First-principles data

AsH$_3$ adsorbed on the Mo(110)(2×1)-O surface with O in threefold hollows at 1/2 ML, coverage 0.89 × 10¹⁴ cm⁻², molecular state
functional: vdW-DF2
remark: at best metastable, as a reacted form is lower in r2SCAN+rVV10
shortest bond from adsorbate As to surface Mo: 2.83 Å